{"compound": "an N dangling bond (backed by two Si and one Ga) with added F near the interface of Si3N4 on the polar faces of GaN", "system": "1.3 Å into the amorphous Si3N4 from interface 1, the Ga face, (0001), of GaN against Si3N4", "method": "HSE06", "remark": "one site in one model; a lower structure may be missing; the passivant doesn't stay bonded at the defect; the defect moves or rebonds away from this site; this method missed its lab check", "energy of the -1/-2 transition level relative to the valence-band edge of GaN [eV]": 1.36}
{"compound": "a Ga vacancy with added 3 H near the interface of Al2O3 on GaN(0001)", "system": "3.4 Å into the GaN from interface 1, the Ga face, (0001), of GaN against Al2O3", "method": "HISS", "remark": "one site in one model; a metastable level in HSE06; the same calculation in HSE06 missed its lab check", "energy of the +2/+1 transition level relative to the valence-band edge of GaN [eV]": 1.00}